First-principles data

amorphous mixed oxide of indium, gallium and zinc in the atomic proportions 4:1:1, In atom (bonded to 6 O; 2.68 Å from the defect) at interstitial H (charge -1; as a hydroxyl; nearest metals In at 2.6 Å, In at 2.6 Å, In at 2.7 Å, Ga at 3.1 Å and In at 3.1 Å)
functional: LAK on r2SCAN geometries
remark: such values missed their lab check, which had only other elements; a learned potential made the glass; metals trap two of the electrons, and in HSE06 such forms are almost never as stable as charge +1; includes a lasting rearrangement of the glass
C_Q(¹¹⁵In): 173 MHz

wurtzite CdS (P63mc) with I on 6.25% of the S sites (1.2×10²¹ cm⁻³), periodic array of neutral dopants, at the undoped r2SCAN+rVV10 lattice, no spin-orbit coupling
functional: HSE06 on r2SCAN geometries
remark: not checked against measurements
band velocity at E_F normalised to the undoped value after correction for band folding by the dopant array: 1.01
unfolded spectral weight at the Fermi level: 89 %
I contribution to the band at the Fermi level: 1.8 %
host band weight on the substitution site before doping (at the Fermi surface): 3.4 %